DFT results

According to LAK on r2SCAN geometries, an O atom (bonded to 2 In and 2 Zn; 3.54 Å from the defect) at an O vacancy (charge 0; the missing O was bonded to 2 In and 1 Zn; nearest metals In at 1.6 Å, In at 1.7 Å, Zn at 2.2 Å, Ga at 3.2 Å and Zn at 3.3 Å) in amorphous InGaZnO₄ with a low mass density of 5.24 g cm⁻³ (remark: such values missed their lab check; a learned potential made the glass) has a ¹⁷O NMR quadrupolar coupling parameter C_Q of -1.78 MHz.